Calculated properties

Within r²SCAN with semicore states, an O atom (bonded to 1 In, 1 Ga and 2 Zn at 2.00 to 2.15 Å) in low-density amorphous structure of InGaZnO4 at 5.53 grams per cubic centimetre (defect-free, quenched sample 5) (remark: such values missed their lab check; a learned potential made the glass) is found to have a NQCC C_Q for ¹⁷O of 2.55 MHz.